At the r2SCAN+rVV10//rev-vdW-DF2 level, the reaction CH3C(O)CHCCH2* → CH3CO* + CH2CCH* on Si-terminated IrSi(011) (axes b < a < c) (remark: the same calculation in rev-vdW-DF2 missed its lab check) shows an activation barrier from the adsorbed reactant of 0.66 eV and an energy of the transition state relative to the gas-phase reactant of -2.65 eV.

At the harmonic transition-state theory on RPBE//rev-vdW-DF2 level, the reaction CH3CH2CHC* → CH2CH2CHC* + H* on Ru(0001) shows a log10 of the forward rate constant in s⁻¹ (200 °C) of 4.2, a log10 of the forward rate constant in s⁻¹ (300 °C) of 5.6, a log10 of the forward rate constant in s⁻¹ (400 °C) of 6.6 and a log10 of the backward rate constant in s⁻¹ (300 °C, per site at unit coverages) of 7.4.

At the transition-state theory on r2SCAN+rVV10 level, the etch step *OH + *OH → *O + H2O(g) (H2O forming from OH and a neighbouring OH; once the site has reacted with 2 HF) on SrTiO₃(001) (tetragonal phase, TiO₂ termination, no adsorbates) (surface unit cell of 1.21 nm²) (remark: not checked against measurements; the initial surface may have a lower form; the products lie above the transition state) shows a log10 of the rate constant of crossing the barrier in s⁻¹ (25 °C) of -1.2, a log10 of the rate constant of crossing the barrier in s⁻¹ (250 °C) of 4.8 and a log10 of the rate constant of crossing the barrier in s⁻¹ (600 °C) of 8.0.

According to ωB97M-V/SMD//B3LYP-D4 with no outer waters, [Co(C₂F₃O₂)(H₂O)₅]⁺ dissolved in water (octahedral, quartet, ligand bound by 1 carboxyl O; ligand, in any protonation state: trifluoroacetate) has an intrinsic atomic orbital charge on Co of 1.43 e, an intrinsic atomic orbital charge on the trifluoroacetate ligand of -0.81 e, a mean intrinsic atomic orbital charge per water ligand of 0.08 e, an intrinsic atomic orbital charge on the most positive H of 0.435 e and a spin population on Co of 2.80.

According to harmonic transition-state theory on rev-vdW-DF2, the reaction SiH(CH3)3* → Si(CH3)3* + H* on Cu(111) (remark: this method missed its lab check on barriers) has a log10 of the forward rate constant in s⁻¹ (200 °C) of 9.5, a log10 of the forward rate constant in s⁻¹ (300 °C) of 10.0, a log10 of the forward rate constant in s⁻¹ (400 °C) of 10.2, a log10 of the backward rate constant in s⁻¹ (300 °C, per site at unit coverages) of 9.3 and a log10 of the reaction probability per collision from the gas (300 °C) of -1.0.

At the LDA level, zinc blende Al0.75Sc0.25N with Y on 16.7% of the cation sites (stress-free, one quasi-random Al28Sc12Y8N48 cell) (remark: the same calculation in HSE06 missed its lab check) shows a theoretical band gap (counting any defect levels) of 2.5 eV.

At the r²SCAN level, the P21/c monoclinic phase of Hf₀.₅Zr₀.₅O₂ with Ce dopants occupying 12.5% of cation sites (coherent with the (001) plane of the polar phase at 0% biaxial strain, in its own most stable orientation, one SQS supercell (Hf₁₄Zr₁₄Ce₄O₆₄)) (remark: not checked against measurements) shows a shortest edge of the pseudocubic cell of 5.105 Å, a middle edge of the pseudocubic cell of 5.305 Å and a longest edge of the pseudocubic cell of 5.347 Å.

At the r2SCAN+rVV10 level, a Sn atom (bonded to 4 N, and to 2 Mo of the surface) of intact adsorbed Sn(NMe2)4 on clean Mo(110) (0.89 nm⁻² coverage) (remark: at best metastable, as a reacted form is lower) shows a shortest bond length Sn-N of 2.07 Å, a longest bond length Sn-N of 2.31 Å, a bond length Sn-Mo (to the surface) of 2.91 Å and a height above the adsorbate-free surface's top heavy atom of 2.6 Å.

At the r²SCAN level, the (310) surface of Ir in Fm-3m (15.8 Å slab, relaxed in the 1×1 cell, cut between atomic planes 0.61 Å apart, for the Ir atom 1.07 Å below the outermost atom) shows an outward displacement from the bulk site of -0.03 Å, a lateral displacement from the bulk site of 0.00 Å, a Bader charge of -0.03 e and a shortest Ir-Ir distance of 2.678 Å.

According to scalar-relativistic PBE0, a neutral Cl atom interacting with a neutral Y atom in vacuum (lowest state found, impact parameter b = 0, vs. E_cm) (remark: not checked against measurements) has a distance of closest approach (at 1 eV) of 1.760 Å, a distance of closest approach (at 3 eV) of 1.701 Å, a distance of closest approach (at 10 eV) of 1.559 Å, a distance of closest approach (at 30 eV) of 1.347 Å, a distance of closest approach (at 100 eV) of 1.055 Å and a distance of closest approach (at 300 eV) of 0.794 Å.

At the PBE0-D3(BJ)/SMD//B3LYP-D4 level, the aqueous cleavage of the Al-O bond of Al(OH)2(H2O)-OSi(OH)3 (a cluster model of a silicate of Al) by oxalic acid (3 further explicit waters, etchant at 1 mol/L, a path on which the metal first binds the new group) (remark: this method missed its lab check; includes the metal's uptake of water; the metal may hold too few waters; forms with a further bridge, which can be much lower, were left out) shows a Gibbs energy of the reactant complex relative to the separated reactants (25 °C) of -18.3 kJ/mol, a Gibbs energy of the first transition state relative to the separated reactants (Al-O forms, 25 °C) of 1.8 kJ/mol, a Gibbs energy of the first intermediate relative to the separated reactants (with the bond whole and a new group other than water on the metal, 25 °C) of -42.9 kJ/mol, a Gibbs energy of the second transition state relative to the separated reactants (Al-O forms, 25 °C) of -22.8 kJ/mol, a Gibbs energy of the second intermediate relative to the separated reactants (with the bond whole and a new group other than water on the metal, 25 °C) of -89.9 kJ/mol and a Gibbs energy of the third transition state relative to the separated reactants (H transfer, 25 °C) of -50.4 kJ/mol.

According to harmonic transition-state theory on rev-vdW-DF2, CCCHCC* dissociation into CHCC* + C2* on ScSi(010) with a mixed Sc/Si termination (c < a < b) (remark: this method missed its lab check on barriers; the program warned about an electronic state) has a log10 of the backward rate constant in s⁻¹ (300 °C, per site at unit coverages) of 0.9.

According to scalar-relativistic LDA, a neutral F atom interacting with a neutral Na atom in vacuum (most stable electronic state found, E = 0 for the dissociated atoms) (remark: not checked against measurements) has an interaction energy (0.8 Å apart) of 56.17 eV, an interaction energy (0.9 Å apart) of 39.05 eV, an interaction energy (1 Å apart) of 25.23 eV, an interaction energy (1.1 Å apart) of 14.25 eV, an interaction energy (1.2 Å apart) of 6.524 eV and an interaction energy (1.3 Å apart) of 1.476 eV.

At the rev-vdW-DF2 on r2SCAN+rVV10 geometries level, the reaction Si-O + H2 → Si-H + H-O of one molecule with one Si-O bond in a-HfSiO₄ (single typical site, bond length 1.65 Å, target Si coordination: 4 O, leaving O coordination: 1 Si and 2 Hf, angles to the bond at O: 95°, 127°) (remark: barely checked against measurements; a learned potential made the glass; other bonds change too; probably about 0.2 eV too low, to judge by coupled cluster on molecules; the search is unsure in glasses with a metal; a higher saddle may lie on the way) shows a transition-state energy (relative to the free gas and the empty glass) of 2.61 eV and an activation barrier (from the molecule's lowest state beside the bond) of 2.64 eV.

At the rev-vdW-DF2 level, GaMe3 adsorbed on bare W(110) (coverage 0.88 per nm², intact) (remark: the same calculation in r2SCAN+rVV10 missed its lab check; at best metastable, as a reacted form is lower in r2SCAN+rVV10) shows an adsorption energy (negative if bound) of -1.68 eV.

According to r²SCAN, an O atom (bonded to 1 In, 1 Ga and 2 Zn; 3.61 Å from the defect) at an O vacancy holding one H (charge +1; as H on metal; the missing O was bonded to 1 In, 1 Ga and 2 Zn; nearest metals Zn at 1.7 Å, Zn at 1.8 Å, Ga at 2.1 Å, In at 3.0 Å and Zn at 3.2 Å) in melt-quenched amorphous InGaZnO₄ (quench rate 3 K/ps) (remark: not checked against measurements; a learned potential made the glass; includes a lasting rearrangement of the glass; without the cell's charged background, about 0.2 eV higher per unit of positive charge; with the core hole its sign may differ) has an initial-state O 1s binding-energy shift (relative to its element's mean in the defect-free film) of 0.33 eV and an initial-state O 1s binding-energy shift (relative to the same atom without the defect) of -0.05 eV.

At the r²SCAN level, an In atom (bonded to 6 O; 2.70 Å from the defect) at an O vacancy (charge +2; the missing O was bonded to 2 In and 2 Zn; nearest metals Zn at 2.3 Å, In at 2.5 Å, In at 2.7 Å, Zn at 3.1 Å and Zn at 3.2 Å) in amorphous In-Zn-O with In:Zn = 1:1 (remark: not checked against measurements; a learned potential made the glass; without the cell's charged background, about 0.2 eV higher per unit of positive charge; with the core hole its sign may differ) shows an initial-state In 1s binding-energy shift (relative to its element's mean in the defect-free film) of 0.33 eV and an initial-state In 1s binding-energy shift (relative to the same atom without the defect) of 0.12 eV.

According to RPBE//rev-vdW-DF2, AlCl₃ on Al-terminated θ-CuAl₂(001) with 8.2 preadsorbed Cl atoms per nm² (1.46 nm² surface supercell) (remark: the same calculation in rev-vdW-DF2 missed its lab check on clean surfaces; the surface itself rearranges; the layer rearranges into a higher form than its reference, and a lower one may exist; an adsorbed state may be short-lived) has an adsorption energy (negative if bound) of 1.31 eV and a change in adsorption energy from the clean surface (positive if weaker) of 2.44 eV.

At the optB88-vdW//rev-vdW-DF2 level, the conversion of Ta(NH)F₅* to Ta(HF)NF₄* on N-terminated ε-TaN(101̄1) (remark: this method puts whole depositions too far uphill) shows a reaction energy (each species adsorbed separately) of 1.78 eV.

At the r2SCAN+rVV10 level, Ti on free-standing pristine 1L 1H-MoS₂ under +4% biaxial strain (tensile) (as-landed position, N_sheet = 81 with PBC) (remark: the spin state depends on the k-mesh) shows a highest filled level relative to the vacuum (on the atom's side) of -4.43 eV and a lowest empty level relative to the vacuum (on the atom's side) of -4.28 eV.

At the r2SCAN+rVV10 level, adsorbed SiH₄ on Si(110):H with every surface Si site bearing one H (associative (non-dissociative) adsorption at 0.80 nm⁻²) shows a shortest nonbonded distance from adsorbate Si to surface H of 3.00 Å and a largest change in Si-H bond length on adsorption of 0.002 Å.

According to BEEF-vdW on rescaled rev-vdW-DF2 geometries, one bromine atom replacing silicon 2.1 Å into CsCl-type RuSi from the (110) facet terminated by ruthenium and silicon (remark: the same calculation in rev-vdW-DF2 missed its lab check on pure metals) has a substitution energy (Br taken from gaseous HBr minus ½ H2, Si returned to solid Si) of 5.02 eV and a segregation energy (from the like site 4.2 Å deep, negative if this site is favored) of -0.17 eV.

At the GGA-PBEsol level, the B20 CoSi(001) homojunction at an interfacial O coverage of 2.6 atoms nm⁻² (listed in order from bottom to top, close-packed rows aligned in plane) (remark: the same calculation in r2SCAN missed its lab check; an idealized interface; the parted faces rebuild) shows a work of separation (at the weakest cut) of 3.50 J/m².

At the CCSD(T)//ωB97X-D3(BJ) level, gaseous SiCl3(NHMe) (name: trichloro(methylamino)silane) (remark: not checked against measurements) shows a vertical ionization energy of 9.91 eV, an adiabatic ionization energy of 9.25 eV, an adiabatic electron affinity of 0.22 eV and an anion vertical detachment energy of 2.45 eV.